Simulation summary

With PBEsol, we obtain for In3BN4 [P-43m] a polycrystalline longitudinal elastic wave velocity v_l of 6.366 km s⁻¹, a transverse acoustic velocity v_T in polycrystalline form of 3.405 km s⁻¹ and a Debye temperature Θ_D from the average sound velocity of 489.1 K. Calculations on Cu3AlS4 [I-42m] (+1.5% uniaxial strain along [001]) with PBEsol yield a D(E) averaged from about 0.2 eV below to about 0.2 eV above E_F of 0.658 states/eV per atom, a strain energy of 0.535 meV atom⁻¹ and an applied uniaxial stress (σ > 0 for tension) of 0.750 GPa. With r2SCAN, we obtain for A15 Cr3Ge a D(E) averaged from about 0.2 eV below to about 0.2 eV above E_F of 0.737 states/eV per atom. Calculations on InGaBSb3 [Cc] with LDA yield a m_e* of 0.24 m_0.